r2SCAN+D3(BJ) run on zinc-blende gallium mononitride (space group F4̄3m) finished: CBM effective mass = 0.17 m0; vs measured: electron mass = 0.15 m_e (zincblende, band edge)
DFT-PBE run on In₂GaAl₄P₇ (space group Imm2), (001)-plane biaxial strain: -1% finished: CBM effective mass = 0.35 m0
WC run on zirconium oxide sulfide (space group F4̄3m) finished: CBM effective mass = 0.43 m0
r2SCAN+rVV10 run on W₄Se₅Te₃ (space group Cm) (remark: doubtful) finished: CBM effective mass = 0.43 m0
DFT-PBEsol run on CsRbHfF₆ (space group P3m1) finished: CBM effective mass = 0.52 m0
PBE+D3(BJ) run on anti-K2NiF4-type Ca₄Sb₂O finished: CBM effective mass = 0.19 m0
DFT (r2SCAN) run on NaCaP (space group P6̄2m) finished: CBM effective mass = 0.32 m0
DFT-PBE run on Sc₃In₂N₅ (space group I4/mmm) finished: CBM effective mass = 0.32 m0